| compound | symmetry | functional | magnetic moment per atom [Bohr magnetons per atom] |
|---|---|---|---|
| Ca2Pd3Sb4 | I4/mmm | DFT-r2SCAN | 0.00 |
| HgCd4Te5 | I-4 | r2SCAN+rVV10 | 0.00 |
| SiTe | Cmc21 | optB86b-vdW | 0.00 |
| CdN2Si | Pna21, #33 | r2SCAN+rVV10 | 0.00 |
| Mg7CrTa16O48 | Fmmm | DFT-PBEsol | 0.06 |
| Fe4O9Ta2 | P-1, #2 | DFT-r2SCAN | 0.80 |
| BaHCl3 | P21/m | r2SCAN+rVV10 | 0.00 |
| Bi3La12O28Pa | C2/m, #12 | r2SCANh | 0.00 |
| Al3Ca3O14Si2Ta | P321, #150 | DFT-r2SCAN | 0.00 |
| La5Sb3 | P63/mcm, #193 | revTPSS | 0.00 |
| NaAg15Al16Te8Se24 | P1 | HSEsol | 0.00 |
| Ge4NaPt4 | I422, #97 | DFT-r2SCAN | 0.00 |
| C2Nb2Ti | R-3m, #166 | r2SCAN+rVV10 | 0.00 |
| α-C3Mg2 | - | DFT-r2SCAN | 0.00 |
| OsVTe3 | P21/m | r2SCAN+rVV10 | 0.00 |
| Nb4NiGa | P4/mcc | DFT-r2SCAN | 0.00 |